DFT results

Within r2SCAN, a two-dimensional (2D) nanosheet of SSb2Sc2Se2Te3 (remark: doubtful: it includes the strain energy of another functional's geometry) is found to have a mixing enthalpy ΔH_mix with respect to Sc2Sb2Se3Te3 and Sc2Sb2S3Te3 in the same 2D structure of -4.404 meV per atom.